Relaxed structures from a DFT study of interstitial H in amorphous In-Sn oxide (In:Sn = 5:1)

They can include metastable forms and reference structures, such as a clean host or a free molecule. Learned potentials proposed many of the starting structures, and made any amorphous part.

A periodic cell (HIn50O95Sn10, charge +1), relaxed in r2SCAN:
156
Lattice="12.6613 0 0 0 12.6613 0 0 0 12.6613" pbc="T T T"
O 3.925 10.92 0.145
O 3.976 3.699 0.242
In 12.618 8.537 0.164
In 4.311 5.762 0.34
In 10.354 6.034 0.261
O 1.995 8.973 0.498
In 11.481 12.459 0.497
In 7.029 8.05 0.603
O 10.592 8.237 0.663
In 9.169 2.179 0.832
O 7.894 10.175 0.819
In 1.773 11.216 0.785
Sn 0.739 4.961 0.861
O 0.872 0.598 1.012
O 12.312 10.611 1.014
O 2.38 6.073 1.111
O 5.036 8.541 1.065
In 7.171 4.762 1.325
O 8.521 6.461 1.375
O 8.001 0.547 1.522
O 11.689 5.273 1.936
O 10.847 1.185 1.95
O 1.463 3.504 2.071
In 6.112 1.013 2.227
In 3.488 2.914 2.18
O 5.471 5.824 2.156
In 4.438 10.299 2.225
O 5.773 3.127 2.302
O 8.754 3.595 2.275
In 2.121 7.762 2.331
O 0.085 8.187 2.411
O 4.011 0.931 2.506
In 0.244 1.905 2.52
O 6.15 11.457 2.614
O 2.47 10.963 2.669
Sn 7.883 10.536 2.826
O 7.315 8.528 2.909
In 11.552 9.877 2.929
O 9.741 11.133 2.982
In 8.852 7.105 3.413
O 3.699 8.488 3.413
In 5.542 7.438 3.575
In 10.167 3.799 3.716
O 1.43 6.206 3.657
In 10.515 0.28 3.927
In 12.064 6.69 3.864
In 5.627 4.361 3.96
O 10.495 8.376 3.991
O 12.122 11.569 4.044
In 2.897 12.542 4.007
O 1.508 1.42 4.076
O 7.257 5.792 4.127
O 6.977 0.859 4.177
O 11.567 2.339 4.174
O 3.477 3.632 4.225
O 10.193 5.738 4.312
O 4.412 10.8 4.427
O 4.487 5.982 4.685
Sn 2.532 5.356 5.041
O 7.609 10.537 5.029
In 5.941 11.964 5.108
O 0.876 9.249 5.228
In 3.036 9.454 5.25
O 8.981 3.416 5.479
O 9.388 0.685 5.612
O 6.03 3.117 5.563
O 5.668 8.219 5.644
O 4.252 0.501 5.71
In 0.499 2.192 5.72
O 2.027 11.579 5.689
Sn 7.607 1.86 5.79
O 8.516 7.565 5.827
O 0.966 4.369 5.87
Sn 0.118 11.032 5.929
In 8.147 5.388 5.989
O 12.117 6.932 6.035
In 4.026 2.557 6.073
O 2.722 7.26 6.113
In 10.475 8.2 6.216
Sn 7.27 9.05 6.432
O 12.28 0.26 6.477
O 10.895 10.349 6.496
O 3.615 4.7 6.745
In 4.79 6.598 6.721
O 6.94 0.11 6.837
In 9.037 11.726 6.85
In 0.972 8.003 7.013
O 2.212 1.853 7.068
O 6.444 5.378 7.233
O 3.475 10.06 7.245
In 3.226 12.225 7.337
O 11.929 2.824 7.377
O 9.576 5.285 7.523
In 9.887 3.182 7.615
H 3.031 4.541 7.56
O 8.711 9.794 7.591
O 7.78 2.697 7.683
In 0.347 4.694 7.851
O 0.415 9.857 7.936
O 6.27 9.862 8.048
O 4.718 2.494 8.09
In 0.032 0.807 8.414
O 10.698 7.767 8.403
Sn 6.213 3.809 8.54
O 4.389 7.433 8.584
O 8.861 0.038 8.689
O 2.231 4.367 8.817
O 1.137 6.811 8.76
In 11.035 9.887 8.752
O 1.815 12.399 8.802
O 7.587 7.59 8.921
Sn 4.45 9.504 8.85
In 6.716 0.301 8.985
In 2.806 2.37 9.074
Sn 9.213 6.402 9.144
O 4.686 12.025 9.13
O 11.722 11.843 9.414
O 11.754 4.985 9.45
O 10.09 2.53 9.593
In 3.035 6.099 9.578
O 7.799 4.939 9.726
Sn 7.548 9.556 9.75
O 0.732 2.202 9.773
O 4.994 4.934 9.756
In 1.104 10.697 9.86
O 6.525 2.288 10.003
In 12.139 6.984 10.111
O 9.498 9.998 10.079
O 2.977 9.758 10.182
In 6.103 6.685 10.256
In 10.087 0.234 10.353
O 5.572 8.916 10.479
O 7.056 11.416 10.503
O 12.434 9.081 10.701
In 8.419 3.22 10.792
In 11.652 3.339 10.804
O 10.128 6.678 10.874
O 3.366 1.651 10.986
In 4.043 12.249 11.174
O 3.673 6.9 11.346
O 7.941 8.424 11.458
O 1.741 11.986 11.484
O 11.666 1.179 11.586
O 8.711 1.26 11.613
In 1.228 1.452 11.721
In 5.314 2.533 11.795
In 3.821 8.928 11.97
O 0.602 3.538 12.138
In 9.602 9.553 12.128
O 10.043 3.927 12.204
O 12.563 6.417 12.223
O 9.866 11.631 12.166
O 6.286 6.228 12.301
O 5.627 0.544 12.422
In 7.598 12.182 12.397
O 7.179 3.333 12.518

A periodic cell (HIn50O95Sn10, charge +1), relaxed in HSE06:
156
Lattice="12.6613 0 0 0 12.6613 0 0 0 12.6613" pbc="T T T"
O 3.901 10.914 0.114
In 12.618 8.54 0.15
O 4.005 3.697 0.259
In 4.302 5.759 0.345
In 10.357 6.037 0.265
O 1.98 8.975 0.514
In 11.48 12.462 0.475
In 7.018 8.038 0.629
O 10.602 8.245 0.611
In 9.175 2.182 0.832
Sn 0.744 4.963 0.828
O 7.906 10.183 0.825
In 1.757 11.218 0.771
O 0.856 0.607 0.986
O 12.297 10.62 1.01
O 5.036 8.575 1.058
O 2.382 6.056 1.151
In 7.171 4.752 1.354
O 8.52 6.449 1.382
O 7.969 0.591 1.503
O 10.846 1.158 1.942
O 11.704 5.299 1.851
O 1.456 3.485 2.029
In 3.484 2.939 2.19
O 5.472 5.839 2.154
In 4.426 10.325 2.204
In 6.121 1.04 2.279
O 5.782 3.15 2.33
O 8.768 3.585 2.273
In 2.085 7.753 2.347
O 0.059 8.213 2.432
O 4.03 0.979 2.542
In 0.243 1.898 2.511
O 2.49 11.031 2.636
O 6.142 11.47 2.568
Sn 7.844 10.516 2.824
O 7.282 8.504 2.895
In 11.493 9.887 2.903
O 9.69 11.142 2.987
In 8.822 7.086 3.429
O 3.668 8.507 3.4
In 5.493 7.443 3.558
In 10.138 3.781 3.745
O 1.39 6.218 3.689
In 10.502 0.265 3.917
In 12.033 6.747 3.882
In 5.615 4.367 3.985
O 10.42 8.414 3.975
In 2.906 12.564 4.012
O 1.485 1.412 4.074
O 7.26 5.745 4.136
O 12.083 11.54 4.055
O 6.981 0.852 4.203
O 11.558 2.336 4.153
O 3.456 3.647 4.237
O 10.215 5.731 4.241
O 4.41 10.824 4.409
O 4.465 5.985 4.677
O 7.518 10.506 4.961
Sn 2.506 5.365 5.054
In 5.933 11.975 5.122
O 0.937 9.278 5.259
In 3.06 9.469 5.259
O 8.975 3.409 5.499
O 9.382 0.655 5.606
O 6.028 3.094 5.557
O 5.636 8.205 5.638
O 4.256 0.514 5.729
In 0.493 2.199 5.716
O 2.052 11.601 5.698
Sn 7.609 1.848 5.815
O 8.475 7.534 5.799
O 0.957 4.386 5.911
Sn 0.151 11.048 5.915
In 8.123 5.378 6.009
O 12.029 7.075 5.995
In 4.027 2.566 6.085
O 2.699 7.245 6.117
In 10.387 8.315 6.233
Sn 7.242 9.046 6.375
O 12.332 0.273 6.473
O 10.975 10.408 6.56
O 3.606 4.704 6.74
In 4.775 6.582 6.713
O 6.955 0.098 6.849
In 9.092 11.726 6.888
In 0.939 7.982 7.001
O 2.213 1.891 7.075
O 6.423 5.362 7.233
O 3.592 10.093 7.221
In 3.259 12.221 7.343
O 11.918 2.812 7.373
O 8.783 9.732 7.376
O 9.554 5.286 7.533
In 9.893 3.208 7.636
H 3.058 4.543 7.568
O 7.786 2.707 7.685
In 0.405 4.599 7.922
O 0.468 9.83 7.971
O 4.718 2.524 8.094
O 6.339 9.818 8.076
In 0.064 0.782 8.41
O 10.708 7.764 8.422
Sn 6.22 3.805 8.551
O 4.364 7.434 8.553
O 8.849 0.005 8.713
O 1.137 6.782 8.748
Sn 4.487 9.464 8.836
In 11.11 9.861 8.816
O 1.845 12.387 8.792
O 2.284 4.364 8.856
In 6.723 0.274 9.005
O 7.617 7.572 8.974
In 2.824 2.364 9.081
Sn 9.243 6.407 9.148
O 4.713 12.06 9.14
O 11.72 11.854 9.409
O 11.773 4.954 9.457
O 10.074 2.534 9.599
In 3.047 6.12 9.585
O 7.814 4.934 9.73
O 5.018 4.958 9.749
O 0.74 2.192 9.752
Sn 7.516 9.514 9.821
In 1.156 10.684 9.85
O 6.525 2.288 10.005
O 9.469 9.939 10.028
In 12.16 6.958 10.107
O 3.028 9.76 10.163
In 10.092 0.253 10.348
In 6.168 6.633 10.278
O 5.576 8.86 10.472
O 7.063 11.385 10.531
O 12.448 9.085 10.683
In 8.41 3.219 10.806
In 11.632 3.331 10.817
O 10.155 6.632 10.873
O 3.354 1.649 10.989
In 4.043 12.254 11.166
O 3.62 6.897 11.374
O 7.944 8.414 11.505
O 1.728 11.98 11.473
O 11.667 1.183 11.574
O 8.717 1.26 11.621
In 1.223 1.454 11.703
In 5.323 2.52 11.808
In 3.809 8.919 11.974
O 0.602 3.544 12.11
In 9.592 9.569 12.116
O 9.877 11.627 12.13
O 10.033 3.913 12.204
O 12.617 6.444 12.189
O 6.266 6.239 12.317
O 5.619 0.534 12.377
In 7.587 12.193 12.408
O 7.165 3.356 12.519

A periodic cell (HIn50O95Sn10, charge +1), relaxed in r2SCAN:
156
Lattice="12.6613 0 0 0 12.6613 0 0 0 12.6613" pbc="T T T"
O 5.752 0.511 0.112
H 4.679 12.009 0.096
O 3.985 3.623 0.221
In 4.315 5.692 0.239
In 10.365 6.029 0.241
In 0.032 8.496 0.188
O 2.111 9.049 0.491
In 11.508 12.418 0.482
In 7.019 8.055 0.621
O 10.642 8.208 0.668
In 9.227 2.166 0.848
Sn 0.75 4.951 0.844
In 1.78 11.249 0.79
O 7.946 10.165 0.853
O 0.915 0.603 1.034
O 2.402 6.065 1.045
O 5.069 8.789 0.961
O 12.344 10.585 1.038
In 7.154 4.75 1.34
O 8.515 6.451 1.348
O 8.147 0.51 1.629
O 10.91 1.17 1.931
O 11.718 5.292 1.939
O 1.478 3.501 2.06
O 5.456 5.886 2.095
In 6.189 1.039 2.231
In 3.499 2.909 2.198
O 5.791 3.161 2.319
O 8.769 3.593 2.271
In 2.21 7.701 2.329
O 0.184 8.171 2.38
In 4.489 10.271 2.362
O 4.052 0.95 2.542
In 0.248 1.915 2.537
O 2.575 11.021 2.627
O 6.177 11.461 2.671
O 7.313 8.519 2.913
In 11.607 9.855 2.936
Sn 7.909 10.528 2.852
O 9.772 11.078 3.035
In 8.871 7.08 3.369
O 3.77 8.475 3.402
In 5.601 7.384 3.644
O 1.488 6.166 3.659
In 10.14 3.778 3.754
In 12.1 6.629 3.79
In 10.49 0.271 3.878
O 10.538 8.323 3.91
In 5.603 4.333 3.993
O 12.153 11.605 3.993
In 2.915 12.6 4.016
O 1.485 1.435 4.109
O 7.251 5.778 4.105
O 6.962 0.909 4.202
O 11.543 2.324 4.182
O 3.466 3.609 4.249
O 10.191 5.727 4.302
O 4.417 10.796 4.506
O 4.478 5.961 4.668
Sn 2.517 5.32 5.117
O 7.602 10.548 5.063
In 5.931 12.012 5.119
O 0.866 9.264 5.169
In 3.039 9.415 5.262
O 8.968 3.43 5.512
O 9.385 0.704 5.574
O 6.022 3.152 5.634
O 4.237 0.594 5.694
In 0.454 2.18 5.748
O 5.689 8.165 5.696
O 2.019 11.591 5.659
Sn 7.598 1.891 5.82
O 8.528 7.572 5.792
O 0.894 4.333 5.874
O 12.148 6.907 5.943
Sn 0.105 11.029 5.872
In 8.128 5.398 5.986
O 2.731 7.33 6.072
In 10.509 8.136 6.124
In 3.975 2.668 6.173
O 10.863 10.324 6.355
O 12.302 0.227 6.512
Sn 7.287 9.033 6.451
In 4.752 6.502 6.728
O 6.941 0.135 6.838
O 3.47 4.756 6.84
In 8.983 11.748 6.781
In 0.95 7.99 6.96
O 2.174 1.803 7.188
O 3.399 10.054 7.247
O 6.464 5.383 7.267
In 3.211 12.261 7.273
O 11.937 2.787 7.436
O 9.556 5.296 7.511
O 8.729 9.832 7.6
O 7.791 2.686 7.732
In 9.908 3.211 7.656
In 0.441 4.647 7.903
O 0.318 9.814 7.89
O 6.293 9.877 8.034
O 4.716 2.514 8.152
O 10.688 7.76 8.34
In 0.116 0.744 8.434
Sn 6.236 3.809 8.573
O 4.403 7.448 8.562
In 10.864 9.91 8.57
O 1.127 6.795 8.685
O 8.873 12.658 8.673
Sn 4.461 9.498 8.777
O 7.593 7.615 8.923
O 4.721 12.015 8.924
O 1.897 12.244 8.896
In 6.738 0.295 8.998
In 2.824 2.538 9.128
Sn 9.215 6.411 9.132
O 1.983 4.369 9.326
O 11.69 4.971 9.404
O 11.69 11.79 9.359
In 3.068 6.057 9.476
O 10.058 2.516 9.622
O 5.003 4.947 9.745
O 7.808 4.93 9.74
O 0.728 2.116 9.809
Sn 7.54 9.588 9.777
In 0.905 10.548 9.837
O 6.508 2.237 10.049
In 12.147 6.948 10.077
O 9.509 9.944 10.082
In 6.094 6.709 10.232
O 3.002 9.901 10.174
In 10.087 0.231 10.343
O 5.556 8.96 10.438
O 7.079 11.448 10.534
In 3.431 12.109 10.58
In 8.399 3.211 10.832
In 11.644 3.338 10.777
O 12.474 8.969 10.762
O 10.128 6.71 10.861
O 3.336 1.545 10.976
O 3.696 6.921 11.28
O 7.913 8.451 11.475
O 1.425 11.882 11.48
O 8.717 1.241 11.647
O 11.629 1.171 11.605
In 1.18 1.462 11.765
In 5.315 2.349 11.86
In 3.867 8.951 11.906
In 9.641 9.498 12.118
O 9.899 11.586 12.147
O 0.535 3.497 12.174
O 10.044 3.934 12.207
O 12.577 6.384 12.206
O 6.275 6.269 12.274
O 7.147 3.315 12.536
O 3.96 11.306 12.547
In 7.677 12.157 12.468

A periodic cell (HIn50O95Sn10, charge +1), relaxed in HSE06:
156
Lattice="12.6613 0 0 0 12.6613 0 0 0 12.6613" pbc="T T T"
O 5.755 0.531 0.127
H 4.657 11.998 0.079
O 4.013 3.631 0.238
In 10.375 6.035 0.234
In 0.04 8.492 0.178
In 4.317 5.699 0.251
O 2.106 9.051 0.499
In 11.511 12.421 0.462
In 7.002 8.058 0.632
O 10.654 8.216 0.622
Sn 0.758 4.949 0.818
In 1.772 11.25 0.775
In 9.235 2.164 0.858
O 5.069 8.832 0.949
O 7.952 10.182 0.867
O 0.903 0.607 1.006
O 12.335 10.594 1.035
O 2.405 6.052 1.075
O 8.521 6.444 1.344
In 7.163 4.745 1.358
O 8.131 0.538 1.626
O 10.915 1.141 1.93
O 11.747 5.332 1.89
O 1.471 3.481 2.024
O 5.48 5.909 2.09
In 6.185 1.052 2.244
In 3.498 2.927 2.202
O 5.807 3.181 2.338
O 8.791 3.591 2.267
In 2.194 7.693 2.344
O 0.179 8.188 2.386
In 4.487 10.271 2.378
In 0.249 1.904 2.528
O 4.061 0.991 2.58
O 2.607 11.078 2.59
O 6.173 11.46 2.672
O 7.303 8.505 2.906
In 11.568 9.855 2.909
Sn 7.888 10.513 2.859
O 9.739 11.076 3.048
In 8.861 7.058 3.362
O 3.763 8.475 3.397
O 1.476 6.172 3.683
In 5.595 7.381 3.653
In 10.112 3.755 3.787
In 12.088 6.638 3.768
In 10.492 0.25 3.878
O 10.503 8.325 3.88
In 5.599 4.335 4.009
O 12.127 11.566 4.005
In 2.916 12.613 4.023
O 1.457 1.419 4.109
O 7.255 5.771 4.124
O 6.95 0.916 4.215
O 11.535 2.318 4.165
O 3.458 3.619 4.247
O 10.205 5.714 4.25
O 4.412 10.799 4.509
O 4.476 5.961 4.663
O 7.553 10.534 5.042
Sn 2.512 5.317 5.12
In 5.923 12.022 5.116
O 0.918 9.276 5.203
In 3.06 9.408 5.282
O 8.949 3.432 5.526
O 9.37 0.685 5.56
O 6.017 3.143 5.628
O 4.236 0.597 5.702
O 5.698 8.147 5.708
O 2.027 11.606 5.667
Sn 7.588 1.891 5.83
In 0.446 2.177 5.75
O 8.523 7.573 5.809
O 0.905 4.327 5.901
O 12.121 6.963 5.898
Sn 0.124 11.024 5.869
In 8.114 5.405 6.007
O 2.73 7.324 6.078
In 10.491 8.175 6.105
In 3.979 2.672 6.179
Sn 7.284 9.044 6.44
O 10.903 10.317 6.37
O 12.328 0.218 6.517
In 4.745 6.488 6.728
O 6.943 0.137 6.841
O 3.481 4.752 6.812
In 8.972 11.773 6.807
In 0.936 7.966 6.953
O 2.186 1.812 7.191
O 3.47 10.075 7.239
O 6.454 5.373 7.268
In 3.226 12.258 7.273
O 11.918 2.782 7.422
O 9.54 5.294 7.523
O 8.743 9.846 7.533
O 7.79 2.696 7.727
In 9.904 3.226 7.676
In 0.47 4.596 7.931
O 0.329 9.784 7.909
O 6.312 9.842 8.067
O 4.72 2.548 8.154
O 10.68 7.757 8.332
In 0.129 0.717 8.436
Sn 6.243 3.813 8.585
O 4.378 7.436 8.55
In 10.87 9.899 8.57
O 8.854 0.002 8.695
O 1.126 6.77 8.675
Sn 4.468 9.457 8.778
O 4.726 12.07 8.928
O 1.902 12.222 8.884
In 6.73 0.292 9.015
O 7.606 7.608 8.969
In 2.838 2.522 9.127
Sn 9.224 6.42 9.13
O 2.029 4.358 9.315
O 11.723 4.95 9.408
O 11.677 11.786 9.351
In 3.069 6.061 9.498
O 10.046 2.528 9.631
O 7.818 4.924 9.738
O 5.02 4.969 9.74
O 0.729 2.104 9.789
Sn 7.52 9.576 9.818
In 0.914 10.529 9.831
O 6.506 2.241 10.056
In 12.16 6.934 10.07
O 9.491 9.91 10.061
In 6.122 6.688 10.242
O 3.024 9.895 10.161
In 10.082 0.241 10.343
O 5.55 8.924 10.439
O 7.081 11.441 10.554
In 3.424 12.112 10.562
In 8.398 3.219 10.849
In 11.632 3.336 10.783
O 10.147 6.673 10.845
O 12.501 8.952 10.756
O 3.323 1.544 10.972
O 3.653 6.917 11.305
O 7.912 8.47 11.509
O 1.42 11.87 11.465
O 11.631 1.166 11.588
O 8.726 1.252 11.662
In 1.175 1.463 11.745
In 5.326 2.352 11.873
In 3.855 8.943 11.907
In 9.631 9.517 12.117
O 9.901 11.591 12.13
O 0.538 3.501 12.15
O 10.048 3.932 12.211
O 12.608 6.393 12.185
O 6.253 6.298 12.276
O 7.138 3.348 12.53
O 3.945 11.321 12.502
In 7.672 12.173 12.482

A periodic cell (HIn50O95Sn10, charge +1), relaxed in r2SCAN:
156
Lattice="12.6613 0 0 0 12.6613 0 0 0 12.6613" pbc="T T T"
O 3.92 10.922 0.144
In 10.367 6.032 0.238
In 12.644 8.531 0.174
O 4.002 3.694 0.257
In 4.332 5.76 0.276
O 2.022 8.961 0.504
In 11.508 12.453 0.483
In 7.06 8.037 0.622
O 10.619 8.223 0.662
In 9.191 2.157 0.826
Sn 0.761 4.962 0.827
O 7.934 10.176 0.824
In 1.781 11.212 0.796
O 0.878 0.601 1.008
O 12.322 10.6 1.024
O 2.409 6.059 1.097
O 5.069 8.555 1.052
In 7.166 4.755 1.343
O 8.551 6.445 1.388
O 8.006 0.542 1.535
O 10.847 1.16 1.938
O 11.726 5.297 1.91
O 1.447 3.467 1.999
O 5.459 5.828 2.14
In 6.088 0.999 2.197
In 3.486 2.952 2.211
O 8.78 3.593 2.24
In 4.43 10.302 2.217
O 5.778 3.127 2.334
In 2.16 7.734 2.338
O 0.119 8.183 2.41
O 3.989 0.957 2.494
In 0.247 1.876 2.539
O 6.144 11.444 2.579
O 2.466 10.99 2.685
Sn 7.877 10.534 2.83
O 7.343 8.514 2.914
In 11.593 9.873 2.95
O 9.747 11.094 3.028
In 8.879 7.085 3.425
O 3.727 8.517 3.398
In 5.549 7.428 3.572
In 10.136 3.754 3.727
O 1.474 6.242 3.718
In 12.094 6.649 3.815
In 10.492 0.274 3.916
In 5.6 4.37 3.981
O 10.561 8.338 4.016
O 12.137 11.605 4.024
In 2.906 12.584 4.02
O 1.498 1.446 4.114
O 7.282 5.756 4.101
O 6.928 0.821 4.157
O 11.541 2.311 4.16
O 3.424 3.667 4.279
O 10.242 5.694 4.325
O 4.389 10.84 4.42
O 4.477 5.992 4.693
O 7.587 10.533 5.019
In 5.904 11.956 5.142
Sn 2.509 5.389 5.182
O 0.835 9.264 5.239
In 3.04 9.467 5.249
O 8.899 3.383 5.449
O 9.353 0.69 5.602
O 5.968 3.112 5.58
O 5.692 8.189 5.642
O 4.234 0.591 5.742
Sn 7.523 1.835 5.75
In 0.472 2.265 5.738
O 2.044 11.595 5.7
O 0.803 4.425 5.762
O 8.55 7.527 5.788
Sn 0.138 11.081 5.905
In 8.196 5.374 5.97
O 12.116 6.897 6.108
O 2.758 7.397 6.096
In 3.945 2.687 6.162
In 10.467 8.293 6.218
Sn 7.289 9.019 6.408
O 12.291 0.31 6.481
O 10.953 10.408 6.491
In 4.805 6.547 6.731
O 6.927 0.077 6.839
In 9.038 11.702 6.823
O 3.429 4.849 6.949
In 1.024 8.053 7.045
O 2.143 1.936 7.141
O 11.759 2.941 7.229
O 6.509 5.354 7.2
O 3.586 10.132 7.212
In 12.146 5.071 7.295
In 3.267 12.267 7.343
O 9.734 5.21 7.473
O 8.823 9.712 7.463
In 9.759 2.967 7.595
O 7.702 2.606 7.669
O 0.448 9.878 7.955
O 4.68 2.55 8.144
O 6.386 9.878 8.051
In 0.116 0.754 8.406
O 10.752 7.744 8.365
Sn 6.236 3.821 8.542
O 4.49 7.521 8.549
O 8.91 0.054 8.646
O 1.23 6.864 8.758
Sn 4.529 9.6 8.841
In 11.092 9.876 8.771
O 1.872 12.36 8.816
O 7.658 7.561 8.944
In 6.763 0.298 8.994
In 2.778 2.531 9.096
Sn 9.287 6.357 9.134
O 4.744 11.974 9.146
O 11.779 5.039 9.345
In 3.116 6.127 9.405
O 11.754 11.838 9.428
O 10.092 2.488 9.592
O 7.912 4.864 9.641
O 0.701 2.184 9.739
O 5.077 5.009 9.688
Sn 7.585 9.534 9.78
In 1.145 10.669 9.877
O 6.532 2.288 10.01
O 2.341 4.341 10.011
In 12.248 6.962 10.112
O 9.528 9.973 10.053
O 3.041 9.791 10.179
In 10.118 0.24 10.344
In 6.089 6.762 10.268
O 5.633 8.981 10.477
O 7.143 11.427 10.498
In 11.678 3.366 10.688
O 12.462 9.074 10.701
In 8.436 3.212 10.818
H 1.724 4.205 10.766
O 10.194 6.691 10.858
O 3.353 1.618 10.977
In 4.029 12.24 11.167
O 3.798 6.929 11.264
O 7.981 8.416 11.482
O 1.718 11.968 11.494
O 8.727 1.244 11.615
O 11.683 1.206 11.597
In 1.227 1.434 11.703
In 5.308 2.511 11.797
O 0.675 3.615 12.003
In 3.844 8.923 11.965
In 9.64 9.549 12.128
O 9.901 11.622 12.145
O 10.097 3.932 12.161
O 12.609 6.423 12.207
O 6.339 6.215 12.294
O 5.638 0.529 12.432
In 7.617 12.168 12.41
O 7.184 3.322 12.529

A periodic cell (HIn50O95Sn10, charge +1), relaxed in HSE06:
156
Lattice="12.6613 0 0 0 12.6613 0 0 0 12.6613" pbc="T T T"
O 3.901 10.932 0.126
In 10.379 6.033 0.237
In 12.649 8.533 0.162
O 4.036 3.697 0.268
In 4.352 5.76 0.298
O 2.018 8.967 0.513
In 11.517 12.451 0.458
In 7.061 8.029 0.639
O 10.632 8.228 0.613
In 9.208 2.154 0.828
Sn 0.78 4.969 0.788
O 7.94 10.19 0.836
In 1.771 11.218 0.789
O 0.868 0.613 0.988
O 12.314 10.608 1.029
O 2.424 6.048 1.118
O 5.085 8.596 1.054
In 7.187 4.745 1.367
O 8.567 6.434 1.398
O 7.972 0.584 1.518
O 11.767 5.347 1.841
O 10.844 1.123 1.927
O 1.443 3.45 1.95
O 5.492 5.849 2.138
In 3.484 2.964 2.205
O 8.813 3.584 2.234
In 4.421 10.33 2.209
In 6.096 1.023 2.252
In 2.145 7.735 2.337
O 5.796 3.147 2.351
O 0.111 8.204 2.417
O 4.007 0.992 2.527
In 0.245 1.877 2.53
O 6.14 11.451 2.559
O 2.485 11.049 2.66
Sn 7.844 10.509 2.834
O 7.338 8.487 2.909
In 11.554 9.869 2.937
O 9.707 11.076 3.041
In 8.872 7.056 3.444
O 3.711 8.533 3.385
In 5.523 7.438 3.567
O 1.462 6.26 3.725
In 10.094 3.721 3.782
In 12.088 6.658 3.792
In 10.477 0.25 3.901
In 5.597 4.37 3.998
O 10.546 8.331 4.022
In 2.905 12.603 4.033
O 1.466 1.434 4.115
O 11.523 2.29 4.133
O 7.299 5.716 4.112
O 12.095 11.566 4.052
O 6.916 0.815 4.19
O 3.423 3.668 4.257
O 10.278 5.674 4.274
O 4.378 10.856 4.42
O 4.472 5.993 4.674
O 7.508 10.504 4.975
Sn 2.503 5.378 5.156
In 5.892 11.957 5.162
O 0.873 9.277 5.274
In 3.05 9.469 5.255
O 8.862 3.383 5.473
O 9.333 0.651 5.581
O 5.957 3.091 5.573
O 5.693 8.155 5.644
In 0.455 2.262 5.745
O 0.81 4.422 5.749
O 2.046 11.606 5.71
O 4.228 0.597 5.764
Sn 7.511 1.823 5.78
O 8.537 7.511 5.785
Sn 0.149 11.079 5.909
In 8.144 5.375 6.001
O 12.102 6.916 6.116
O 2.754 7.389 6.091
In 3.94 2.699 6.171
In 10.444 8.312 6.231
Sn 7.276 9.018 6.375
O 12.317 0.31 6.506
O 10.997 10.407 6.544
In 4.77 6.533 6.731
O 6.929 0.07 6.857
O 3.432 4.824 6.885
In 9.074 11.714 6.86
In 1.028 8.042 7.049
O 2.136 1.95 7.146
O 11.684 2.997 7.134
In 12.118 5.075 7.242
O 6.468 5.339 7.214
O 3.654 10.142 7.198
In 3.281 12.25 7.344
O 8.835 9.708 7.35
O 9.697 5.236 7.476
In 9.729 3.021 7.628
O 7.69 2.616 7.676
O 0.479 9.86 7.981
O 6.418 9.833 8.068
O 4.665 2.586 8.156
In 0.16 0.691 8.427
O 10.739 7.745 8.371
O 4.472 7.516 8.546
Sn 6.227 3.822 8.569
O 8.902 0.046 8.669
O 1.263 6.919 8.795
Sn 4.55 9.581 8.838
In 11.135 9.856 8.809
O 1.907 12.32 8.822
In 6.766 0.276 9.018
O 7.667 7.547 8.995
In 2.769 2.551 9.091
Sn 9.288 6.363 9.142
O 4.763 11.966 9.162
O 11.814 5.036 9.298
O 11.746 11.834 9.435
In 3.113 6.172 9.475
O 10.09 2.502 9.596
O 7.926 4.845 9.633
O 0.694 2.169 9.715
O 5.082 5.03 9.702
Sn 7.575 9.516 9.817
In 1.182 10.631 9.884
O 6.53 2.286 10.015
O 2.337 4.361 9.983
O 9.518 9.93 10.026
In 12.259 6.947 10.101
O 3.071 9.769 10.173
In 10.123 0.256 10.345
In 6.1 6.754 10.285
O 5.639 8.957 10.475
O 7.163 11.411 10.515
In 11.682 3.381 10.663
H 1.725 4.214 10.736
O 12.469 9.075 10.694
In 8.44 3.219 10.836
O 10.219 6.638 10.848
O 3.328 1.624 10.97
In 4.019 12.257 11.16
O 3.796 6.941 11.312
O 7.987 8.429 11.517
O 1.703 11.959 11.488
O 11.688 1.206 11.585
O 8.738 1.253 11.626
In 1.217 1.435 11.687
In 5.323 2.505 11.807
O 0.68 3.63 11.964
In 3.851 8.937 11.98
In 9.632 9.57 12.127
O 9.907 11.625 12.125
O 10.11 3.93 12.15
O 0.003 6.447 12.169
O 6.339 6.235 12.302
O 5.628 0.523 12.381
In 7.606 12.182 12.419
O 7.18 3.349 12.526
